DFT results

silicon-rich amorphous SiN:H containing 13 at.% hydrogen (modeled as Si₅₂N₅₆H₁₆), reaction Si-N + HCl → Si-Cl + H-N of one molecule with one Si-N bond, at one 1.78 Å bond picked for a low transition state, with the attacked Si bonded to 3 N and 1 Si, and the leaving N to 3 Si at angles of 103° and 113° to the bond, in the product; r2SCAN+rVV10 (remark: the glass is a bond-switching model; the attacked bond doesn't fully break); q_Bader(attacked Si): 2.64 e; q_Bader(leaving N): -2.02 e; net atomic charge of the molecule's Cl from Bader analysis: -0.76 e; Bader charge on the transferred H atom: 0.46 e
OSG (SiCOH) with one methyl group per three Si atoms (modeled as Si₃₀C₁₀O₅₅H₃₀), reaction Si-O + HBr → Si-Br + H-O of one molecule with one Si-O bond, at one 1.63 Å bond picked for a low product, with the attacked Si bonded to 3 O and 1 C, and the leaving O to 2 Si at an angle of 151° to the bond, in the product; r2SCAN+rVV10 (remark: the glass is a bond-switching model); q_Bader(attacked Si): 3.03 e; q_Bader(leaving O): -1.45 e; net atomic charge of the molecule's Br from Bader analysis: -0.70 e; Bader charge on the transferred H atom: 0.63 e
amorphous Hf2Si2O5N2, reaction Si-O + H2 → Si-H + H-O of one molecule with one Si-O bond, at one 1.66 Å bond picked as typical, with the attacked Si bonded to 2 O and 2 N, and the leaving O to 1 Si and 2 Hf at angles of 92° and 97° to the bond, before the molecule comes; r2SCAN+rVV10 (remark: a learned potential made the glass); q_Bader(attacked Si): 3.14 e; q_Bader(leaving O): -1.48 e
amorphous Si₂N₂O network, reaction Si-O + CH3OH → Si-OCH3 + H-O of one molecule with one Si-O bond, transition state for one representative 1.64 Å bond, attacked Si coordinated to 1 O and 3 N, leaving O coordinated to 2 Si at 114° to that bond; r2SCAN+rVV10 (remark: a learned potential made the glass; the attacked bond doesn't fully break; a higher saddle may lie on the way); q_Bader(attacked Si): 3.11 e; q_Bader(leaving O): -1.54 e; net atomic charge of the molecule's O from Bader analysis: -1.33 e; Bader charge on the transferred H atom: 0.66 e
amorphous La2Si2O7, reaction Si-O + H2 → Si-H + H-O of one molecule with one Si-O bond, at one 1.63 Å bond picked for a low transition state, with the attacked Si bonded to 4 O, and the leaving O to 1 Si and 2 La at angles of 99° and 124° to the bond, in the product; r2SCAN+rVV10 (remark: a learned potential made the glass; other bonds change too); q_Bader(attacked Si): 3.10 e; q_Bader(leaving O): -1.36 e; Bader charge on the attacking H atom of the molecule: -0.71 e; Bader charge on the transferred H atom: 0.60 e
amorphous SiO_x (x = 1.5) in a supercell of composition Si₄₄O₆₆, reaction Si-O + NH3 → Si-NH2 + H-O of one molecule with one Si-O bond, at one 1.62 Å bond picked as typical, with the attacked Si bonded to 3 O and 1 Si, and the leaving O to 2 Si at an angle of 150° to the bond, with the molecule beside it, before it reacts; r2SCAN+rVV10 (remark: the glass is a bond-switching model); q_Bader(attacked Si): 2.27 e; q_Bader(leaving O): -1.64 e; net atomic charge of the molecule's N from Bader analysis: -1.19 e; Bader charge on the transferred H atom: 0.41 e
SiO₂ (amorphous, densified), reaction Si-O + HCl → Si-Cl + H-O of one molecule with one Si-O bond, Si–O site (1.65 Å, chosen for a low product energy), transition state: attacked Si bonded to 4 O, leaving O to 2 Si, angle 123° relative to the bond; r2SCAN+rVV10 (remark: the glass is a bond-switching model); q_Bader(attacked Si): 3.22 e; q_Bader(leaving O): -1.57 e; net atomic charge of the molecule's Cl from Bader analysis: -0.52 e; Bader charge on the transferred H atom: 0.50 e
hydrogenated amorphous silicon-carbon alloy (a-SiC:H) with 42 at.% H (model composition Si₄₀C₄₄H₆₀), reaction Si-C + HCl → Si-Cl + H-C of one molecule with one Si-C bond, silicon–carbon bond of 1.92 Å taken as representative, attacked silicon with 4 C neighbours, leaving carbon bonded to 2 H and 2 Si at 103°, 109° and 120° to the bond, in the product; r2SCAN+rVV10 (remark: the glass is a bond-switching model); q_Bader(attacked Si): 2.68 e; q_Bader(leaving C): -0.59 e; net atomic charge of the molecule's Cl from Bader analysis: -0.76 e; Bader charge on the transferred H atom: -0.02 e